DFT results

a Si dangling bond (backed by three O) with added NH2 near the interface of SiO2 on Si0.5Ge0.5(001) strained to Si (3.2 Å into the amorphous SiO2 from interface 2) was studied in HISS (remark: one site in one model; the site was built around H, so may be tight; a lower structure may be missing; its depth differs with its charge; not checked against measurements), where its dissociation energy into the defect plus a free NH<sub>2</sub> radical (positive if bound), charge 0 conserved equals 5.09 eV, its NH<sub>2</sub> dissociation energy to the free NH<sub>2</sub> radical, Fermi level at the valence-band edge of Si<sub>0.5</sub>Ge<sub>0.5</sub> equals 5.09 eV, its E<sub>b</sub> relative to an isolated NH<sub>2</sub> radical (positive if bound), E<sub>F</sub> at midgap of Si<sub>0.5</sub>Ge<sub>0.5</sub> equals 5.09 eV and its binding energy relative to the gas-phase NH<sub>2</sub> radical (positive when bound), Fermi energy at the CBM of Si<sub>0.5</sub>Ge<sub>0.5</sub> equals 5.09 eV.
an As dangling bond (backed by one Al, one Ga and one In) with added NH2 near the interface of Al2O3 on As-terminated In0.5Ga0.5As(001) (0.8 Å into the In0.5Ga0.5As from interface 2, the lower As-terminated (001) face of In0.5Ga0.5As against Al2O3) was studied in HISS (remark: one site in one model; the carrier is trapped on other atoms nearby; the site was built around H, so may be tight; a lower structure may be missing; the passivant also bonds to other atoms; not checked against measurements), where its dissociation energy into the defect plus a free NH<sub>2</sub> radical (positive if bound), charge 0 conserved equals 3.02 eV.